Calculated properties

Formula  Symmetry  Theory  Computed direct band gap [eV]
Mg3Te2Se  Imm2, no. 44  HSE  3.08
KNiO2  C2/m, no. 12  r²SCAN+U  2.01
Ba2OS  Pmmn, no. 59  r²SCAN+rVV10  2.24
NaAlSb4  Pnma, no. 62  HSE  0.71